CuGaS2 in P63/mmc by MS2 => hole mass (harmonic mean over directions) 0.652 m_e [experiment: CuGaS2 (phase not stated): hole mass 0.69 m_e (average)]
WSe2, sheet by LAK => ionization potential 5.3 eV
LaNbC2 in P4/mmm, on the lattice of ScNbC2 by DFT (r2SCAN) => lowest optical phonon at the zone centre (negative if imaginary) -443.9 cm⁻¹
orthorhombic cobalt palladium bismuth arsenide CoPdBiAs in Pmm2 by DFT (r2SCAN) => volume 18 Å³ per atom
orthorhombic tantalum niobium carbide Ta6NbC7 in Immm by PET-OMat-S (machine-learned potential) => shear modulus (Hill average) 176.3 GPa, Young's modulus (Hill average) 445.5 GPa, Poisson's ratio (Hill average) 0.264, longitudinal speed of sound in a polycrystal 6.423 km/s, transverse speed of sound in a polycrystal 3.639 km/s, elastic Debye temperature 537.7 K
cubic vanadium ruthenium germanide V6RuGe in Pm-3 by MACE-MPA-0 (machine-learned potential) => lowest optical phonon at the zone centre (negative if imaginary) 116.1 cm⁻¹
monoclinic gallium aluminum oxide Ga3AlO6 in Cm, -1.6% isotropic strain within the (100) plane by DFT-PBE => volume 11 Å³ per atom
monoclinic WMo3Se4Te4 in Pm, (001) plane strained biaxially by +2.25%, remaining dimensions unchanged by rev-vdW-DF2 => mean distance to the nearest neighbour 2.621 Å, shortest distance from W to its first shell of neighbours 2.562 Å, longest distance from W to its first shell of neighbours 2.743 Å